First-principles data

At the r²SCAN level, cubic distrontium germanide (Fm-3m) shows a bulk modulus of 30 GPa.
At the r²SCAN+rVV10 level, tetragonal Hf3Se2 (I4/mmm) shows a bulk modulus of 69 GPa.
According to r²SCAN, ThBN (Cmcm) has a bulk modulus of 197 GPa.
At the r²SCAN+rVV10 level, tetragonal Sn3NaK3Se8 (P4/nbm) shows a bulk modulus of 20 GPa.